DFT results

r2SCAN meta-GGA run on Gd–GaP(110) interface finished: interface energy = -2.70 J/m2
r2SCAN meta-GGA run on ZrGe2–InGaAs2(001) interface finished: interface energy = -0.187 J/m2
r2SCAN meta-GGA run on Er–ZnTe(001) interface finished: interface energy = -1.71 J/m2
r2SCAN meta-GGA run on Au–InAs(001) interface finished: interface energy = 0.463 J/m2
r2SCAN meta-GGA run on Hf3Si2–InAs(110) interface finished: interface energy = 0.726 J/m2
r2SCAN meta-GGA run on K–AlP(110) interface finished: interface energy = 0.380 J/m2
r2SCAN meta-GGA run on Zr3Si2–Ge(110) interface finished: interface energy = 0.627 J/m2
r2SCAN meta-GGA run on Mo on BeTe(001) finished: interface energy = 1.80 J/m2